SmMo2SbO9 [#15] was studied in DFT (r2SCAN), where its energy separation between the two highest valence bands equals 0.00 eV.
Within r²SCAN+rVV10, RbCaYCl6 [#163] is found to have an energy separation between the two highest valence bands of 0.00 eV.
Within r²SCAN+rVV10, C5H5Br5 [P21/c] is found to have an energy separation between the two highest valence bands of 0.00 eV.
LiInI4 [P21/c] was studied in r²SCAN+rVV10, where its energy separation between the two highest valence bands equals 0.00 eV.
Within DFT (r2SCAN), BaBePH [P3m1] is found to have an energy separation between the two highest valence bands of 0.20 eV.
Within DFT (r2SCAN), FeTeS [#31] is found to have an energy separation between the two highest valence bands of 0.32 eV.
KC2N3 [P21/c] was studied in DFT (r2SCAN), where its energy separation between the two highest valence bands equals 0.00 eV.
Within r²SCAN+rVV10, C40H26Br2 [#5] is found to have an energy separation between the two highest valence bands of 0.52 eV.
Within r²SCAN+rVV10, LiBa2As2 [C2/m] is found to have an energy separation between the two highest valence bands of 0.13 eV.
BiPO4 [Pmn21] was studied in DFT (r2SCAN), where its energy separation between the two highest valence bands equals 0.00 eV.
Within r²SCAN+rVV10, C16H15AgClN3 [P-1] is found to have an energy separation between the two highest valence bands of 0.28 eV.
Cu4In3AlSe8 [#1] was studied in DFT (r2SCAN), where its energy separation between the two highest valence bands equals 0.00 eV.
nitronium hexafluoroantimonate [#65] was studied in r²SCAN+rVV10, where its energy separation between the two highest valence bands equals 0.00 eV.
Within DFT (r2SCAN), Na3NdBi2S6 [#12] is found to have an energy separation between the two highest valence bands of 0.33 eV.
Within DFT (r2SCAN), Ag2Hg7P8Br6 [#12] is found to have an energy separation between the two highest valence bands of 0.46 eV.
Within r²SCAN+rVV10, MgHg3Cl8 [R-3m] is found to have an energy separation between the two highest valence bands of 0.00 eV.
Within r²SCAN+rVV10, C12H8N2O4S2 [#15] is found to have an energy separation between the two highest valence bands of 0.00 eV.
Within DFT (r2SCAN), SrY2TiN4 [#63] is found to have an energy separation between the two highest valence bands of 0.35 eV.
Within r²SCAN+rVV10, C34H38N4O2 [#2] is found to have an energy separation between the two highest valence bands of 0.28 eV.
Within DFT (r2SCAN), rock-salt aluminum nitride is found to have an energy separation between the two highest valence bands of 0.00 eV.
Within r²SCAN+rVV10, Sb4S5Cl2 [#62] is found to have an energy separation between the two highest valence bands of 0.00 eV.
C2H4Cl2Pt [P-1] was studied in r²SCAN+rVV10, where its energy separation between the two highest valence bands equals 0.00 eV.
CsRbSb2O4 [#5] was studied in DFT (r2SCAN), where its energy separation between the two highest valence bands equals 0.96 eV.
Within r²SCAN+rVV10, Ca2P2Se6 [#148] is found to have an energy separation between the two highest valence bands of 0.02 eV.